First-principles data

[r²SCAN + T-matrix and Boltzmann transport] zinc-blende InAs (F-43m), Sb on In's site, charge +2, no free-carrier scattering, 1e20 defects/cm³ (remark: this method missed its lab check on dopants that give free carriers; the defect's scattering is probably a little low; the host's gap nearly or wholly closes in this functional): κph at room temperature for a 20 nm phonon-boundary scattering length = 2.86 W/mK, κph at room temperature for a 100 nm phonon-boundary scattering length = 6.15 W/mK, κph at room temperature for a 1000 nm phonon-boundary scattering length = 12.7 W/mK
[transition-state theory with Eckart tunneling on ωB97M-V//ωB97X-D3(BJ)] the gas-phase protolysis SiCl4 + HI → SiCl3I + HCl (remark: this method missed its lab check on rates): log10 of the high-pressure-limit rate constant (cm³ molecule⁻¹ s⁻¹) at 100 °C = -39.0, log10 of the high-pressure-limit rate constant (cm³ molecule⁻¹ s⁻¹) at 200 °C = -33.4, log10 of the high-pressure-limit rate constant (cm³ molecule⁻¹ s⁻¹) at 300 °C = -29.8, log10 of the high-pressure-limit rate constant (cm³ molecule⁻¹ s⁻¹) at 400 °C = -27.2
[B2GP-PLYP-D3(BJ)//ωB97X-D3(BJ)] gaseous W(CO)4(NH3), name: amminetetracarbonyltungsten (remark: not checked against measurements): vertical ionisation energy (VIE) = 7.65 eV, adiabatic IE = 7.52 eV, vertical EA = 0.98 eV, adiabatic electron affinity (AEA) = 1.23 eV, anion VDE = 1.51 eV
[r2SCAN] Ir (Fm-3m), in shear on (111) along [-1-12], other stresses relaxed (remark: this method missed its lab check; in r2SCAN an instability sets in before the peak): theoretical strength in shear τth (first local maximum of the Cauchy stress) = 30.5 GPa, theoretical shear strength normalised by the shear modulus = 0.143
[HSE06 + Boltzmann transport with a constant mean free path] LaRuSi₂ (lanthanum ruthenium silicide) (P2₁/m, #11), r2SCAN structure, axes b < a < c (remark: not checked against measurements): transverse orbital magnetoresistance Δρ/ρ at Bλ = 100 T nm (averaged over three axes) = 1.1 %, transverse orbital magnetoresistance Δρ/ρ at Bλ = 1000 T nm (averaged over three axes) = 31 %, orbital Δρ∥/ρ0 averaged over three axes at Bℓ = 100 T·nm = 0.61 %, orbital Δρ∥/ρ0 averaged over three axes at Bℓ = 1000 T·nm = 14 %
[HSE06] indium gallium zinc oxide (InGaZnO₄) (P2/m, #10), Ir_Ga center, with its cations ordered, in its lowest form at each charge (remark: not checked against measurements): relaxation volume ΔV_rel of the +1 charge state, Fermi energy at the valence band edge = 6.8 Å³, Ω_rel for q = +1 with EF at the conduction-band minimum = 10.5 Å³
[HSE06] H_O (one H on an O site) in amorphous In-Ga-Zn oxide with In:Ga:Zn = 3:1:1, mean over 4 sites with 2 In + 2 Zn around the site, Fermi level at the conduction band minimum, against ½O2 and ½H2 (remark: a learned potential made the glass; not checked against measurements; some of its traps are shallow in r2SCAN, and may ionise in a larger cell): defect formation energy, q = -1 = 4.57 eV
[HSE06 on r²SCAN geometries] amorphous 2:1:2 indium-gallium-zinc oxide, O atom (bonded to 2 Ga and 2 Zn; 3.01 Å from the defect) at interstitial H (charge +1; as a hydroxyl; nearest metals In at 2.5 Å, Ga at 2.7 Å, In at 2.7 Å, In at 2.9 Å and Ga at 2.9 Å) (remark: such values missed their lab check; a learned potential made the glass): nuclear quadrupole coupling constant C_Q of ¹⁷O = 3.96 MHz
[B2GP-PLYP-D3(BJ)//ωB97X-D3(BJ)] gaseous CoBr⁻, quartet, anion of: cobalt monobromide (remark: the doublet is spin-contaminated, so the true gap may differ much; a ground state's spin is unsure): Eel(doublet) − Eel(quartet) = -0.02 eV
[harmonic transition-state theory on rev-vdW-DF2] H atom transfer from adsorbed SiHCl₂ to the Si-terminated (112) surface of tetragonal MoSi₂, leaving SiCl₂* (remark: this method missed its lab check on barriers): log10 k_fwd (s⁻¹) at 200 °C = 6.4, log10 k_fwd (s⁻¹) at 300 °C = 7.4, log10 k_fwd (s⁻¹) at 400 °C = 8.1, log₁₀(k_−1/s⁻¹), reverse step, per site with θ = 1 for each reacting adsorbate, T = 300 °C = 5.4
[optB88-vdW//PBE0-D3(BJ)] gas-phase reaction CH2CHCHCCH2 → CH2CHCHCCH + H: heat of reaction, ΔH, at 298 K = 347.1 kJ mol⁻¹
[PBEsol on r²SCAN geometries] TiN(001)/a-ZrO₂/TiN(001) MIM structure with 5.2 added oxygen atoms per nm², model's 21 Ti atoms bonded to five N and one O in the electrode in a stack (remark: atoms' shifts narrowly missed their lab check; one small model of the interface): mean ΔEB(Ti 2p) (initial state, relative to the electrode-interior mean) = 0.55 eV, lowest initial-state Ti 2p chemical shift referenced to the mean peak position inside the electrode = 0.24 eV, highest initial-state Ti 2p chemical shift referenced to the mean peak position inside the electrode = 0.82 eV
[a mean-field microkinetic model on rev-vdW-DF2 (worse than guessing on published processes)] deposition of ruthenium on Ru(0001) by thermal ALD cycles of Ru(CH₂CHCH₂)₂(1,5-C8H12)/N₂O, doses: 10 Pa for 2 s then 100 Pa for 10 s, with 5 s purges, cod: 1,5-cyclooctadiene (remark: this model missed its lab check; the model has no sink for the precursor's carbon, so any that stays limits growth; no sign that the precursor is stable; rests on which adsorbates are assumed to crowd each other; the precursor may go on decomposing, so the real window may end far lower; the film may be impure): maximum deposition temperature within the ALD window, scanned from 50 to 400 °C = 400 °C
[LC-ωPBE-D3(BJ)/SMD//B3LYP-D4 with no outer waters and a literature proton hydration energy] aqueous half-reaction [Sn(OH)(H2O)5]³⁺ + 2 e⁻ ⇌ [Sn(OH)(H2O)3]⁺ + 2 H2O (remark: the same calculation in ωB97M-V/SMD missed its lab check; the method's mean absolute error on like measurements is 0.44 V): E° vs SHE = 0.77 V
[r²SCAN+rVV10] substrate-free Hf₀.₅Zr₀.₅O₂ film 6 cation layers thick, cut parallel to the (100) plane of the monoclinic P21/c crystal, Hf and Zr in alternate planes, at -1.5% biaxial strain, bare (remark: this method missed its lab check): cation interlayer relaxation Δd_1,2 vs. bulk (counted from the surface inward, top and bottom averaged) = -1.8 %, cation interlayer relaxation Δd_2,3 vs. bulk (counted from the surface inward, top and bottom averaged) = 0.3 %, cation interlayer relaxation Δd_3,4 vs. bulk (counted from the surface inward, top and bottom averaged) = -0.2 %
[PBE0-D3(BJ)] gaseous Ta(CH2SiMe3)Cl4: dipole moment μ = 2.50 D, E(HOMO) = -8.45 eV, calculated HOMO–LUMO gap = 5.33 eV, vibrational zero-point energy = 375.1 kJ mol⁻¹, standard molar entropy S°_m(298 K) = 554 J/(mol K), harmonic ν̃ of the most intense IR band = 863 cm⁻¹